Calculated properties

At the HISS level, a Si_3≡C• defect near the interface of SiO2 on the polar faces of 4H-SiC (0.8 Å into the 4H-SiC from interface 2, the C face, (000-1), of 4H-SiC against SiO2, total charge -1, reaction: C-H + H in a bond of the channel → bare C + H2) (remark: one path at one site in one model; the bonds that change differ from those named; more than one step, with one saddle converged; only one step of a longer route, starting from an intermediate; the bond breaks after this top; the same calculation in HSE06 missed its lab check) shows an activation barrier in the forward direction of 3.96 eV and a reverse reaction barrier of 2.35 eV. According to HISS, an As3≡Ga• dangling bond near the Al2O3/In0.5Ga0.5As(110) interface (1.2 Å into the In0.5Ga0.5As from interface 1, the upper (110) face of In0.5Ga0.5As against Al2O3, total charge +1, reaction: Ga-H + H on an anion → bare Ga + H2) (remark: one path at one site in one model; an end point may not be fully relaxed; not checked against measurements) has an activation barrier in the forward direction of 1.43 eV.